## Hf5Ru3 in P4/mmm, (104) surface
r²SCAN results
WF: 4.4 eV

## ordered Mg0.4Cd0.6Se in I-4m2, Sb-on-Se substitution (Sb_Se)
r²SCAN+rVV10, against HSE06's band edges results
EA − EV: 1.25 eV
ionization energy of the deepest defect level, measured from the nearer band edge: 1.01 eV